DFT results

LuNbO4 [I41/amd] / GGA-PBEsol / hole mass (harmonic mean over directions) 1.449 m_e / shear modulus (Hill average) 38.39 GPa / Young's modulus (Hill average) 105.7 GPa / elastic constant C11 246.8 GPa / elastic constant C12 82.09 GPa